PBEsol+DMFT at 600 K, paramagnetic run on strontium manganese nitride SrMnN2 in P21/c finished: maximum instantaneous local moment along a single axis (DMFT) = 2.30 μB, maximum persistent local moment μ_loc (one Cartesian component, paramagnetic DMFT) = 1.33 μB, E_g (DMFT, paramagnetic) = 0.0 eV